- Cs2AgSbCl6 double perovskite [Fm-3m], -1% biaxial strain in the (110) plane: PET-OMAD-S+D3(BJ) (machine-learned potential) elastic strain energy 0.839 meV per atom, average in-plane stress (tensile positive) -0.482 GPa
- As₂Se₃ [C2/m], +2% uniaxial strain along [001], other dimensions held: CHGNet 0.3.0+D3(BJ) (machine-learned potential) (remark: doubtful: it relaxed to a cell whose proportions differ from the given one's by over 8%) elastic strain energy 9.811 meV per atom, uniaxial stress σ (positive in tension) -0.281 GPa
- Pt₃Pd₃GeSi₂ [Amm2], +2.4% biaxial strain in the (001) plane: PET-OMat-S (machine-learned potential) elastic strain energy 4.473 meV per atom, average in-plane stress (tensile positive) 1.907 GPa
- ScAlO₃ [R32], -1.5% biaxial strain in the (10-10) plane: PET-OMAD-S (machine-learned potential) elastic strain energy 4.964 meV per atom, average in-plane stress (tensile positive) -5.408 GPa
- HfZr₃N₄ [Cmmm], +0.8% biaxial strain in the (010) plane: PET-OMat-S (machine-learned potential) elastic strain energy 2.518 meV per atom, average in-plane stress (tensile positive) 4.131 GPa
- CdAs₂O₆ [P-31m], -1.5% biaxial strain in the (0001) plane: PET-MAD-S 1.6+D3(BJ) (machine-learned potential) elastic strain energy 6.910 meV per atom, average in-plane stress (tensile positive) -6.883 GPa
- NiCu₃ [R-3m], +1% biaxial strain in the (0001) plane: MEAM (force field) elastic strain energy 2.116 meV per atom, average in-plane stress (tensile positive) 2.844 GPa
- Na₅InSe₂S₂ [P2₁], +1% uniaxial strain along [001]: PET-MAD-S 1.6 (machine-learned potential) elastic strain energy 0.156 meV per atom, uniaxial stress σ (positive in tension) 0.206 GPa
- WMoAl₁₀ [P312], -1.5% uniaxial strain along [11-20], other dimensions held: EAM (force field) elastic strain energy 1.424 meV per atom, uniaxial stress σ (positive in tension) -1.877 GPa
- Ga₅Al₃As₂Sb₆ [Pm], +0.8% uniaxial strain along [010]: DFT (PBEsol) elastic strain energy 0.349 meV per atom, uniaxial stress σ (positive in tension) 0.595 GPa
- famatinite (Cu₃SbS₄), +1.5% biaxial strain in the (001) plane: r2SCAN meta-GGA elastic strain energy 2.129 meV per atom, average in-plane stress (tensile positive) 1.213 GPa
- trigonal Te, +1.6% uniaxial strain along [11-20], other dimensions held: PET-OMAD-S+D3(BJ) (machine-learned potential) (remark: doubtful: it relaxed to a cell whose proportions differ from the given one's by over 8%) elastic strain energy 1.633 meV per atom, uniaxial stress σ (positive in tension) 1.014 GPa
- IrIn [Pm-3m], +3% biaxial strain in the (001) plane: PET-OMat-S (machine-learned potential) elastic strain energy 10.25 meV per atom, average in-plane stress (tensile positive) 4.818 GPa
- wurtzite GaN, -1% uniaxial strain along [0001]: Tersoff (force field) elastic strain energy 1.148 meV per atom, uniaxial stress σ (positive in tension) -3.212 GPa
- CoAu₂AgSn₄ [P2/m], +1% uniaxial strain along [010], other dimensions held: MACE-MPA-0 (machine-learned potential) elastic strain energy 0.702 meV per atom, uniaxial stress σ (positive in tension) 1.017 GPa
- Cd₂SeTe [P3m1], -1.5% biaxial strain in the (0001) plane: DFT (PBE) elastic strain energy 3.410 meV per atom, average in-plane stress (tensile positive) -1.105 GPa
- CdZnSeTe [P3m1], +3% biaxial strain in the (10-10) plane, other dimensions held: PBEsol+D3(BJ) (remark: doubtful: it includes the strain energy of another functional's geometry) elastic strain energy 55.45 meV per atom
- rock salt SnSe, +2% biaxial strain in the (001) plane: r2SCAN meta-GGA elastic strain energy 9.080 meV per atom, average in-plane stress (tensile positive) 2.609 GPa
- Sn₃SiSe₈ [P-3m1], -2.25% biaxial strain in the (0001) plane: PBE+D3(BJ) elastic strain energy 10.78 meV per atom, average in-plane stress (tensile positive) -3.212 GPa
- Cu3Ag3Sn2 [Pmm2], +1% biaxial strain in the (001) plane: DFT (PBEsol) (remark: doubtful) elastic strain energy 0.947 meV per atom
- AlN [F-43m], -1.6% biaxial strain in the (001) plane: DFT (PBEsol) elastic strain energy 4.876 meV per atom, average in-plane stress (tensile positive) -4.688 GPa
- Mg3Zn2O5 [C2/m], +1.6% biaxial strain in the (001) plane: PBE+D4 elastic strain energy 4.421 meV per atom, average in-plane stress (tensile positive) 4.198 GPa
- AlVSe₄, two-dimensional structure, +0.75% biaxial strain in its plane: PET-OMAD-S (machine-learned potential) elastic strain energy 0.809 meV per atom, mean in-plane stress (σ_xx + σ_yy)/2 (negative in compression) 0.509 N/m
- IrCoGeSi [P2₁], -1.5% uniaxial strain along [100]: PET-OMat-S (machine-learned potential) elastic strain energy 1.556 meV per atom, uniaxial stress σ (positive in tension) -2.533 GPa